DFT results

hydroxylated α-cristobalite SiO2(101) (single silanols, 4.9 OH/nm²), band of the O-H stretch of OH bonded to Hf and Si (one mode per cell) at the reacting site before the step Hf-O-H* + ZrCl4 → Hf-O-ZrCl3* + HCl (earlier: HfCl4 binds at O-H and loses Cl as HCl, then H2O replaces the grafted group's Cl with OH, releasing HCl (three times)), cell area 1.6 nm² by rev-vdW-DF2 -> d_avg of the bonds involved in the stretching mode 0.979 angstrom
Si(001)-(2×1):H surface (termination intact outside the sites involved), band of the Si-C stretch of CH bonded to C and Si (mixed with the motion of the slab's own bonds; 2 modes per cell) at the reacting site after the step C2H2(g) → C2H2* (at the two atoms of one dimer (bare Si and bare Si)), cell area 2.4 nm² by r2SCAN+rVV10 (remark: the product may have lower forms) -> d_avg of the bonds involved in the stretching mode 1.898 angstrom, Cartesian spring constant between the bonded atoms along the internuclear axis 12.5 eV/Å², band composition (share of the assigned motion) 62 %